Computed values

According to r2SCAN+rVV10, ZrSnSe3 [C2/m] has an effective mass of holes at 15° to the a-axis of 0.47 m_0, a hole effective mass at 15 degrees from the direction perpendicular to the ab plane of 0.88 m_0 and a hole mass along the b-axis of 1.7 m_0.
According to r2SCAN+rVV10, In2GeSe4 [C2/m] has an effective mass of holes at 7° to the a-axis of 0.23 m_0, a hole mass along the b-axis of 0.23 m_0 and a hole effective mass at 7 degrees from the direction perpendicular to the ab plane of 1.9 m_0.
At the r2SCAN+rVV10 level, Cs2KP [P6_3/mmc] shows an in-plane (ab) hole effective mass of 2.5 m_0 and a c-axis hole effective mass of 1.9 m_0.
At the r²SCAN level, strontium chlorate [Fdd2] shows a mh* along a of 5.3 m_0, a hole mass along the b-axis of 9.4 m_0 and a c-axis hole effective mass of 15 m_0.
According to r²SCAN, K2TiO2Se [C2/c] has a hole mass along the b-axis of 1.1 m_0 and an effective hole mass along a direction tilted 3° from the c axis of 1.6 m_0.
According to r2SCAN+rVV10, RbLaCdCl6 [P-31c] has an in-plane (ab) hole effective mass of 17 m_0 and a c-axis hole effective mass of 25 m_0.
At the r2SCAN+rVV10 level, RbLiSnSe2 [C2/m] shows a hole effective mass at 21 degrees from the direction perpendicular to the ab plane of 1.6 m_0, an effective mass of holes at an angle of 7° to [10−1] of 3.5 m_0 and a hole mass along the b-axis of 4.1 m_0.
According to r²SCAN, BaGa2O3S [Imm2] has a mh* along a of 2.7 m_0, a c-axis hole effective mass of 13 m_0 and a hole mass along the b-axis of 18 m_0.
According to r²SCAN, CuInW2O8 [C2/c] has a hole eff. mass (10° from bc-plane normal) of 1.7 m_0, an effective hole mass along a direction tilted 10° from the c axis of 5.8 m_0 and a hole mass along the b-axis of 7.8 m_0.
At the r²SCAN level, KMnTeO6 [P312] shows an in-plane (ab) hole effective mass of 1.6 m_0 and a c-axis hole effective mass of 21 m_0.
At the r2SCAN+U level, ScCrTaO6 [P4_2nm] shows an in-plane (ab) hole effective mass of 1.8 m_0 and a c-axis hole effective mass of 3.0 m_0.
At the r2SCAN+rVV10 level, C27H24FeN2 [P1] shows a hole mass along the b-axis of 10 m_0 and an effective mass of holes at 3° to the a-axis of 40 m_0.
According to r2SCAN+rVV10, frolovite (calcium metaborate tetrahydrate) has an effective mass of holes at 4° to the a-axis of 1.9 m_0 and an effective hole mass along a direction tilted 14° from the c axis of 5.1 m_0.
At the r²SCAN level, RbBi(SeO4)2 [P-3] shows an in-plane (ab) hole effective mass of 9.0 m_0 and a c-axis hole effective mass of 6.1 m_0.
At the r2SCAN+U level, MnScO3 [P2_1/c] shows an effective mass of holes at 2° to the a-axis of 2.0 m_0, a hole mass along the b-axis of 20 m_0 and a hole effective mass at 2 degrees from the direction perpendicular to the ab plane of 43 m_0.
At the r²SCAN level, Ag5Bi2F12 [C2/m] shows an effective mass of holes at an angle of 11° to [10−1] of 3.0 m_0, a hole mass along the b-axis of 4.8 m_0 and an effective mass of holes at an angle of 4° to [101] of 16 m_0.